Computed values

lithium bismuth palladium oxide (LiBiPd2O4) (P4/nmm) was studied in r2SCAN, where its quadrupole coupling size (Bi) equals 451 MHz, its highest NQR line (Bi) equals 75.2 MHz, its field gradient Vzz (O) equals -7.05 ×10²¹ V/m², its field gradient's asymmetry (O) equals 0.67, its quadrupole coupling size (O) equals 4.36 MHz and its highest NQR line (O) equals 1.22 MHz.

Within r2SCAN, CaPtO3 (P6322) is found to have a quadrupole coupling size (O) of 8.73 MHz and a highest NQR line (O) of 2.60 MHz.

Within r2SCAN, CaHfSi2O7 (C2) is found to have a quadrupole coupling size (Hf) of 1145 MHz, a highest NQR line (Hf) of 220 MHz, a field gradient Vzz (Si) of 1.97 ×10²¹ V/m² and a field gradient's asymmetry (Si) of 0.78.

Within r2SCAN, Sr2CaAu (Pnma) is found to have a quadrupole coupling size (Ca) of 2.45 MHz and a highest NQR line (Ca) of 0.524 MHz.

intermetallic Ca2Pd4Ga5 (Fmmm) was studied in r2SCAN, where its quadrupole coupling size (Pd) equals 35.6 MHz and its highest NQR line (Pd) equals 9.43 MHz.

Within r2SCAN, LaZn3Ge (Cmcm) is found to have a quadrupole coupling size (Ge) of 9.57 MHz and a highest NQR line (Ge) of 1.46 MHz.

strontium nickel iridium germanide (Sr2NiIr3Ge4) (P-4m2) was studied in r2SCAN, where its quadrupole coupling size (Ni) equals 9.20 MHz and its highest NQR line (Ni) equals 4.60 MHz.

SrPd3Zn2 (P6/mmm) was studied in r2SCAN, where its quadrupole coupling size (Pd) equals 175 MHz, its highest NQR line (Pd) equals 51.9 MHz, its field gradient Vzz (Zn) equals -7.24 ×10²¹ V/m², its field gradient's asymmetry (Zn) equals 0.00, its quadrupole coupling size (Zn) equals 21.4 MHz and its highest NQR line (Zn) equals 6.41 MHz.

Sc2HfRh3 (P4/mmm) was studied in r2SCAN, where its quadrupole coupling size (Hf) equals 212 MHz and its highest NQR line (Hf) equals 45.4 MHz.

intermetallic MnPd6Al (P4/mmm) was studied in r2SCAN, where its quadrupole coupling size (Al) equals 0.900 MHz and its highest NQR line (Al) equals 0.270 MHz.

Within r²SCAN+U+rVV10, Rb2MnBrCl5 (I4mm) is found to have a quadrupole coupling size (Mn) of 2.23 MHz, a highest NQR line (Mn) of 0.669 MHz, a field gradient Vzz (Br) of 45.5 ×10²¹ V/m², a field gradient's asymmetry (Br) of 0.00, a quadrupole coupling size (Br) of 340 MHz and a highest NQR line (Br) of 170 MHz.

Sr3Pd6Al2 (Im-3m) was studied in r2SCAN, where its quadrupole coupling size (Pd) equals 175 MHz, its highest NQR line (Pd) equals 51.1 MHz, its field gradient Vzz (Al) equals 3.52 ×10²¹ V/m², its field gradient's asymmetry (Al) equals 0.00, its quadrupole coupling size (Al) equals 12.5 MHz and its highest NQR line (Al) equals 3.74 MHz.

Within r2SCAN, intermetallic EuMgGa3 (I-4m2) is found to have a quadrupole coupling size (Mg) of 6.78 MHz and a highest NQR line (Mg) of 2.03 MHz.

Within r2SCAN, intermetallic VPd8In2 (C2/m) is found to have a quadrupole coupling size (In) of 83.4 MHz and a highest NQR line (In) of 13.7 MHz.

Within r2SCAN, SrAs2O6 (P-31m) is found to have a quadrupole coupling size (As) of 7.55 MHz, a highest NQR line (As) of 3.77 MHz, a field gradient Vzz (O) of -10.9 ×10²¹ V/m², a field gradient's asymmetry (O) of 0.95, a quadrupole coupling size (O) of 6.78 MHz and a highest NQR line (O) of 1.81 MHz.

SrNiHfS3 (P21/m) was studied in r2SCAN, where its quadrupole coupling size (Ni) equals 8.09 MHz, its highest NQR line (Ni) equals 4.05 MHz, its field gradient Vzz (Hf) equals -9.49 ×10²¹ V/m², its field gradient's asymmetry (Hf) equals 0.81, its quadrupole coupling size (Hf) equals 773 MHz and its highest NQR line (Hf) equals 154 MHz.